First-principles data

[hybrid DFT (HSE06)] N on O's site in amorphous In-Ga oxide (In:Ga = 1:2), at an O site originally bonded to Ga at 1.94 Å, Ga at 1.97 Å, In at 2.19 Å (remark: a learned potential made the glass; not checked against measurements, and a related check on crystals missed; one site in one model): ΔE for filling V_O with ½N₂ (q = +2 → -1, EF = E_CBM, negative if favorable) = 1.41 eV
[DFT (r2SCAN)] one F atom replacing one O atom in amorphous In-Zn oxide (In:Zn atomic ratio 1:5), at an O site originally bonded to Zn at 1.96 Å, Zn at 1.99 Å, Zn at 2.01 Å, Zn at 2.09 Å (remark: a learned potential made the glass; not checked against measurements; one site in one model; includes a lasting rearrangement of the glass): ΔE for filling V_O with ½F₂ (q = 0 → +1, EF = E_CBM, negative if favorable) = -5.59 eV, ΔE for filling V_O with ½F₂ (q = +2 → +1, EF = E_CBM, negative if favorable) = -4.67 eV
[DD-PBE0] N on O's site in amorphous Ga-Zn oxide (Ga:Zn = 1:1), at an O site originally bonded to Ga at 1.86 Å, Ga at 1.87 Å, Zn at 1.93 Å (remark: a learned potential made the glass; not checked against measurements, and a related check on crystals missed; one site in one model): ΔE for filling V_O with ½N₂ (q = 0 → -1, EF = E_CBM, negative if favorable) = -0.42 eV, ΔE for filling V_O with ½N₂ (q = +2 → -1, EF = E_CBM, negative if favorable) = -2.71 eV
[DD-PBE0] one F atom replacing one O atom in amorphous Ga-Zn oxide (Ga:Zn atomic ratio 1:2), at an O site originally bonded to Ga at 1.77 Å, Zn at 1.90 Å, Zn at 1.96 Å (remark: a learned potential made the glass; not checked against measurements; one site in one model): ΔE for filling V_O with ½F₂ (q = 0 → +1, EF = E_CBM, negative if favorable) = -3.37 eV, ΔE for filling V_O with ½F₂ (q = +2 → +1, EF = E_CBM, negative if favorable) = -6.00 eV